mixed OH- and H-terminated Si(100)-(2×1), one of each on every dimer, OH all on one side of the dimer row, reaction O-H* + Hf(NEtMe)4 → O-Hf(NEtMe)3* + HNEtMe (first ligand exchange), in-plane supercell area 1.18 nm² by r2SCAN+rVV10 → length of the new Hf-O bond in the product 1.94 Å
a-SiO2 surface, OH coverage 4.1 nm⁻², reaction O-H* + SiMe3Cl → O-SiMe3* + HCl (first ligand exchange), in-plane supercell area 1.45 nm² by transition-state theory on rev-vdW-DF2//r2SCAN+rVV10 (remark: r2SCAN+rVV10 missed its lab check on barriers; one patch of a glass that a learned potential made; the reference surface relaxed to a lower form) → log10 of the rate constant of crossing the barrier in s⁻¹ (from the adsorbed state, 300 °C) 0.0, log10 of the rate constant of crossing the barrier in s⁻¹ (from the adsorbed state, 400 °C) 1.7
β-Ga2O3 (C2/m), Al on Ga's site, tetrahedral Ga site, neutral, 1e20 defects/cm³, averaged over directions by r2SCAN + T-matrix and Boltzmann transport (remark: this method missed its lab check; probably a little high, from the phonon mesh) → reduction of the lattice thermal conductivity at 300 K 4.6 %, added thermal resistivity at 300 K 2.6 m K/kW
cubic perovskite strontium titanate, W_Sr, μ_i = μ_i(pure element) for every species by HSE06 (remark: a hybrid suits this metal reservoir poorly; not checked against measurements) → formation energy with Fermi level in mid gap 1.51 eV, most stable charge with Fermi level in mid gap 4 e, formation energy with Fermi level at valence band top (charge +4) -5.15 eV, formation energy with Fermi level at valence band top (charge +2) 0.51 eV